DFT results

Ce2 La3 N6 Pu1 in C2/m, No. 12
functional: r2SCAN meta-GGA
electrons per atom (filled shells, N 2p): 3.9
band centre from the Fermi level (filled shells, N 2p): -2.67 eV

C2 Ce1 Ni1 in Amm2, No. 38
functional: r2SCAN meta-GGA
electrons per atom (filled shells, C 2p): 3.2
band centre from the Fermi level (filled shells, C 2p): -5.26 eV

Ba4AsP2 in I-42d
functional: r2SCAN+rVV10
electrons per atom (filled shells, Ba 5p): 6.0
band centre from the Fermi level (filled shells, Ba 5p): -12.78 eV
electrons per atom (filled shells, As 4s): 1.8
band centre from the Fermi level (filled shells, As 4s): -8.79 eV
electrons per atom (filled shells, As 4p): 4.8
band centre from the Fermi level (filled shells, As 4p): -0.76 eV

P1 Rb1 S4 Sr1 in P2₁/m, No. 11
functional: r2SCAN+rVV10
electrons per atom (filled shells, Rb 4p): 6.0
band centre from the valence band top (filled shells, Rb 4p): -10.02 eV
electrons per atom (filled shells, P 3p): 2.8
electrons per atom (filled shells, S 3p): 4.9
band centre from the valence band top (filled shells, S 3p): -1.90 eV